First-principles data

crystal; space group; system; method; remark; E_b(solute–vacancy), with E_b > 0 for attraction [eV]
tetragonal Ti2CN; I4_1/amd, #141; Cd diffusing by the vacancy mechanism, atomically ordered alloy, impurity substituting for titanium and paired with a vacant titanium site; PBEsol on r2SCAN geometries; not checked against measurements; 0.04